r²SCAN predicts that interstitial C paired with interstitial N in molybdenum in Im-3m (108-site supercell, 3.11 Å apart, sharing 2 host neighbours, C beside 6 Mo, N beside 6 Mo) (remark: not checked against measurements; the interaction reaches far, so further shells and periodic images may matter) has a binding energy (positive if they attract) of 0.293 eV.